Calculated properties

Crystal; Space group; Case; Theory; Remark; Result
rhombohedral NaCa4Al3O9; R-3; -; DFT-r2SCAN; -; "D_calc 2.96 g/cm^3; E_hull (compound itself excluded from the hull) 121 meV per atom; cohesion energy 5.74 eV atom⁻¹"
rhombohedral ZrSnO3; R-3; -; r2SCAN+rVV10; -; average volume per atom 17 Å^3/atom
orthorhombic Pd2Hg; Cmmm; -; r2SCAN+rVV10; -; net spin moment 0.0 Bohr magnetons per atom
cubic Sc4Zr4Pt7Cu; P-43m; -; r2SCAN, for the best-conducting or the mean polarisation; above a zero of ε1 at 2.60 eV that is too damped to count; energy of the first plasmon for the polarisation of highest conductivity or averaged over polarisations 12.83 eV
CrB-type calcium monosilicide; -; -; r2SCAN+rVV10; -; net spin moment 0.0 Bohr magnetons per atom
hexagonal V2GaC; P63/mmc; -; DFT-r2SCAN; -; room-temperature resistivity 22 uOhm cm
tetragonal Li2BaTiSe4; I-42m; -; r2SCAN, static, by perturbation theory; -; "static powder d_eff 29.28 pm/V; largest static nonlinear optical coefficient d for parallel polarisations 40.00 pm/V"
Ga2Si4O11; P1; -; r2SCAN, of the electrons alone, at long wavelengths; -; "RI 1.561; refractive index anisotropy (Δn) 0.040"
orthorhombic NbBeB; Immm; -; DFT-r2SCAN; -; "D_calc 6.19 g/cm^3; E_hull (compound itself excluded from the hull) 56 meV per atom; cohesion energy 6.13 eV atom⁻¹; density of states at the Fermi energy 0.11 per eV per atom"
cubic LuNi2Pb; Fm-3m; -; PBEsol, at 300 K with vibrations; -; V(300 K) from PBEsol including phonons 16.65 Å^3/atom
LaWN3; R3c; temperature: 300, grain: 50; DFT-r2SCAN; -; "r2SCAN-BTE phonon thermal conductivity at 300 K, maximised over all directions 7.85 W m-1 K-1; minimum over directions of the lattice thermal conductivity κl at 300 K from r2SCAN Boltzmann transport 6.89 W m-1 K-1; max-to-min anisotropy ratio of the phonon thermal conductivity at 300 K from r²SCAN BTE calculations 1.14; lattice contribution to the thermal conductivity at 300 K (directional average, single isotope per element, r2SCAN + BTE) 7.54 W m-1 K-1; mean relative phonon linewidth at 300 K (BTE, r2SCAN) 1.9 %; proportion of κL due to wave-like phonon tunnelling at 300 K (Boltzmann equation, r2SCAN) 7 %"
rhombohedral SrPoF6; R-3; -; DFT-PBEsol; -; formation energy from the elements -2.8 eV atom⁻¹
trigonal Bi2Si2Se3I2; P-3m1; temperature: 300; Boltzmann equation in PET-MAD (on a structure that the potential relaxed and DFT didn't); -; "average κL at 300 K (MLIP, BTE) 3.80 W m-1 K-1; BTE-calculated κ_latt in the direction of easiest heat flow at 300 K (ML interatomic potential) 5.50 W m-1 K-1; average isotopically pure lattice thermal conductivity at 300 K (BTE, machine-learning potential) 3.80 W m-1 K-1; average fractional linewidth Γ/ω at T = 300 K from the phonon BTE with an ML potential 3.1 %; MLIP-BTE mean free path Λ50 at 50% thermal conductivity accumulation at 300 K 18.0 nm"
orthorhombic FeNiBe3; Cmcm; treated as non-magnetic; DFT-r2SCAN; -; "D_calc 5.54 g/cm^3; cohesion energy 4.27 eV atom⁻¹; density of states at the Fermi energy 0.454 per eV per atom"
MgNb2O3N2; Cmcm; -; DFT-r2SCAN; -; average volume per atom 13 Å^3/atom
tetragonal RbPo2; I4/mmm; -; r2SCAN+rVV10; -; "D_calc 6.34 g/cm^3; cohesion energy 2.53 eV atom⁻¹; density of states at the Fermi energy 0.32 per eV per atom"
trigonal NaLi2Bi3; P-3m1; -; DFT-r2SCAN; -; average volume per atom 26 Å^3/atom
SiN; Cmc21; -; DFT-r2SCAN; -; E_hull (compound itself excluded from the hull) 144 meV per atom
Na4HgTlSb; R3m; -; linear response in PBEsol; -; electron-phonon coupling parameter λel-ph 0.63
trirutile magnesium tantalate; -; -; a learned potential, harmonic, on a structure that the potential relaxed and DFT didn't; -; "lowest zone-center optical phonon frequency (MLIP, imaginary shown as negative) -21 cm-1; MLIP highest zone-center phonon frequency without the non-analytical correction 905 cm-1; lowest phonon frequency at cell-doubling wavevectors from a machine-learning potential (negative if imaginary) -26 cm-1; largest imaginary phonon frequency from a machine-learning potential (given as negative, 0 if none) -26 cm-1; highest phonon frequency from a machine-learned interatomic potential 914 cm-1"
rhombohedral lead tellurite (PbTeO3); R3c; -; DFT-r2SCAN; -; net spin moment 0.0 Bohr magnetons per atom
hexagonal La2CBr; P63/mmc; -; r2SCAN, from the Fermi surface; -; direction-averaged plasma frequency 3.11 eV
Li2ZrF6; P42/mnm; -; DFT-r2SCAN; -; net spin moment 0.0 Bohr magnetons per atom
PdAu4; I4/m; -; DFT-r2SCAN; -; "D_calc 17.54 g/cm^3; E_hull (compound itself excluded from the hull) -2 meV per atom; cohesion energy 3.64 eV atom⁻¹; density of states at the Fermi energy 0.29 per eV per atom"
triclinic NbMoO5(OH); P1; -; r2SCANh; -; theoretical band gap Eg 3.3 eV
rhombohedral NaPtH2; R-3m; -; DFT-r2SCAN; -; "D_calc 8.56 g/cm^3; cohesion energy 3.03 eV atom⁻¹; density of states at the Fermi energy 0.144 per eV per atom"
trigonal Ag3In(CN)6; P-31m; -; TASK; -; theoretical energy difference ΔEg between the smallest direct and fundamental band gaps in TASK 0.00 eV
tetragonal BaPd2Al2; P4/nmm; -; DFT-PBEsol; -; "D_calc 6.47 g/cm^3; density of states at the Fermi energy 0.58 per eV per atom"
trigonal HfNb3GaC3; P3m1; -; DFT-r2SCAN; -; "D_calc 8.86 g/cm^3; cohesion energy 7.13 eV atom⁻¹; density of states at the Fermi energy 0.096 per eV per atom"
orthorhombic Ba2LaVO6; Cmc21; -; DFT-HSE06; -; theoretical minimum direct band gap 4.36 eV
cubic YThPb6; Fm-3m; -; DFT-r2SCAN; -; "highest Γ-point phonon frequency without LO–TO splitting 112 cm-1; min. optical phonon freq. 42 cm-1; in-phase vibration frequency of Y and its periodic replicas 94 cm-1"
cubic LiTiCoSn; F-43m; -; r2SCAN+rVV10; -; conduction-band effective mass 3.81 m0